DFT results

| formula | symmetry | theory | result |
|---|---|---|---|
| Cu<sub>3</sub>Ni | I4/mmm | DFT-r2SCAN | Ni 3d orbital occupancy per atom 9.0; E<sub>F</sub>-referenced center of mass of the occupied Ni 3d partial DOS -1.37 eV; Cu 3d orbital occupancy per atom 9.8; E<sub>F</sub>-referenced center of mass of the occupied Cu 3d partial DOS -2.97 eV |
| Ga<sub>2</sub>Ru<sub>2</sub>BaB | P4/mmm | DFT-r2SCAN | Ba 5p orbital occupancy per atom 5.9; E<sub>F</sub>-referenced center of mass of the occupied Ba 5p partial DOS -13.32 eV; Ru 4d orbital occupancy per atom 7.4; E<sub>F</sub>-referenced center of mass of the occupied Ru 4d partial DOS -2.49 eV; Ga 4s orbital occupancy per atom 1.3; E<sub>F</sub>-referenced center of mass of the occupied Ga 4s partial DOS -6.38 eV |